* the reaction NiCp(NO)* + H* → Ni(NO)* + CpH* on Ni/Si-terminated NiSi(010) (axes b < a < c): harmonic transition-state theory on rev-vdW-DF2 (remark: this method missed its lab check on barriers; the path may rise further; only an estimate, as no saddle converged) log10 of the forward rate constant in s⁻¹ (200 °C, per site at unit coverages) -1.8, log10 of the forward rate constant in s⁻¹ (300 °C, per site at unit coverages) 0.7, log10 of the forward rate constant in s⁻¹ (400 °C, per site at unit coverages) 2.5, log10 of the backward rate constant in s⁻¹ (300 °C, per site at unit coverages) -1.6
* C-type Y2O3, silicon–silicon complex (Si_Y–Si_Y), charge state +2, C1 symmetry: RPBE at r2SCAN's lattice mean distance from Si to 4 O neighbours (for the other of the defect's two Si) 1.695 Å, mean distance from Si to 4 O neighbours (for one of the defect's two Si) 1.694 Å
* clean Ru(0001), ordered monolayer of the phosphonic acid C6H6F9O3P (R-PO(OH)2 → RPO3H* + ½ H2, R = 1H,1H,2H,2H-perfluorohexyl), coverage 2.65 molecules nm⁻², 1 per surface cell: optB88-vdW on rev-vdW-DF2 geometries (remark: not checked against measurements; noisy by about 0.05 eV) work function of the uncoated surface 5.33 eV
* bare Ge(100) slab with p(2×2) dimer buckling, F atom (bonded to Ge of the surface; one of 3 alike) of reacted ClF3 (split into Cl (on Ge) and 3 × F (on Ge)), coverage = 0.78/nm2: r2SCAN ΔSCF on r2SCAN+rVV10 geometries (remark: not checked against measurements; other products may be lower) core-level F 1s binding-energy shift (relative to F bonded to Cl in gaseous ClF3, a mean over 3 such atoms) -4.37 eV, initial-state part of the F 1s shift (relative to F bonded to Cl in gaseous ClF3, a mean over 3 such atoms) -2.38 eV, final-state (screening) part of the F 1s shift (relative to F bonded to Cl in gaseous ClF3, a mean over 3 such atoms) -1.99 eV
* Sr-doped, O-deficient Pca2_1 HfO2 with Sr on 3.12% of cation sites and O vacancies on 1.56% (charge-compensating) plus 3.12% (uncompensated) of the O sites, zero stress, one Hf31SrO61 SQS supercell, best unconstrained minimum-energy path found for switching 32 f.u.: HSE06 on r2SCAN+rVV10 geometries (remark: the saddle is unconfirmed) computed band gap (at the transition state) 2.2 eV
* removal of NH3 from gaseous Ni(CO)3(NH3) to leave Ni(CO)3: CCSD(T)//ωB97X-D3(BJ) (remark: not checked against measurements; some of this molecule's thresholds have a large triples correction) bond dissociation energy at 0 K 0.81 eV
* layered hexagonal (held flat) AlN with P on 2.08% of the anion sites, stress-free, Al48PN47 cell: DFT (LDA) (remark: not checked against measurements) lattice constant a 3.290 Å, lattice constant c 4.145 Å
* gaseous GaMe2(OMe), name: methoxodimethylgallium: G0W0@ωB97X-D3(BJ)//ωB97X-D3(BJ) (remark: not checked against measurements) binding energy of occupied level 8 (counted from the highest, with levels of like energy grouped) 15.8 eV, binding energy of occupied level 9 (counted from the highest, with levels of like energy grouped) 21.5 eV, binding energy of occupied level 10 (counted from the highest, with levels of like energy grouped) 22.0 eV, binding energy of occupied level 11 (counted from the highest, with levels of like energy grouped) 22.2 eV, binding energy of occupied level 12 (counted from the highest, with levels of like energy grouped) 25.8 eV, binding energy of occupied level 13 (counted from the highest, with levels of like energy grouped) 29.9 eV
* 4H-SiC, gallium–sulfur complex (Ga_Si–S_C), 4H polytype, charge 0, spin 1/2, on the hexagonal site of C and the hexagonal site of Si, about C1 symmetry, nucleus: Si with 4 C at 1.87 to 1.89 Å, 3.1 Å from the atom with the most spin: DD-PBE0 on HSE06 geometries (remark: may not be the lowest state of this charge; the cell is far too small for this state; sensitive to the k-mesh) net spin on the atom (in its Voronoi cell) 0.016 electrons
* Al7BN8 in Cm, interstitial Ti, an ordered alloy, with the pure elements as reservoirs: DFT-HSE06 (remark: a lower state may be missing; a hybrid suits this metal reservoir poorly; not checked against measurements) formation energy with Fermi level at valence band top (charge +4) -6.55 eV, formation energy with Fermi level at valence band top (charge 0) 2.52 eV, formation energy with Fermi level at valence band top (charge -2) 9.77 eV
* Ruddlesden-Popper Sr5Zr4O13, stress-free, space group Cmc21, the ideal Ruddlesden-Popper cell's axes a ≤ b, single domain at 0 K and fixed strain: r2SCAN+rVV10 with PBEsol's Born charges and ε∞ (remark: not checked against measurements) permittivity between fields of ±1 MV/cm (along b) 32.0, polarization induced by 1 MV/cm (along b, in the stiffer sense) 2.72 μC/cm², energy density stored at 1 MV/cm (along b, in the stiffer sense) 1.35 J/cm³, polarization induced by 1 MV/cm (along b, in the softer sense) 2.76 μC/cm², energy density stored at 1 MV/cm (along b, in the softer sense) 1.38 J/cm³
* rock-salt PbSe in Fm-3m, #225, carbon atom occupying a lead lattice site (C_Pb): r2SCAN+rVV10 Bader charge of the C atom (defect charge +2) -0.59 e, Bader charge of the C atom (defect charge +1) -0.58 e
* aqueous [Cu(CN)2(H2O)2]⁻, seesaw, singlet, ligand bound by 2 C; ligand, in any protonation state: cyanide: B3LYP-D4/C-PCM with 12 explicit outer waters mean bond length from Cu to the ligand's C 1.922 Å, mean bond length from Cu to water 2.414 Å, number of hydrogen bonds donated to the outer waters 4, number of hydrogen bonds accepted from the outer waters 7
* NH2N/Pt(111): rev-vdW-DF2 net Bader charge on the adsorbate -0.23 e, work function change on adsorption (one adsorbate per 1.29 nm²) -0.69 eV, highest harmonic wavenumber of the adsorbate 3457 cm-1
* α-quartz GeO2, nitrogen–nitrogen complex (N_O–N_O), charge +1, C1 symmetry, local vibrational mode: the 2nd highest of 5, in a phonon gap: RPBE at r2SCAN's lattice (remark: its lab check passed, but had no case like this) harmonic wavenumber 770 cm-1
* interstitial H in amorphous In-Ge oxide (In:Ge = 5:1), 155-atom sample no. 4: DFT-HSE06 (remark: a learned potential made the glass; the activation energy is too high, to judge by measurements on In-Ga-Zn oxides) long-range migration barrier from the deepest site (charge +1) 1.19 eV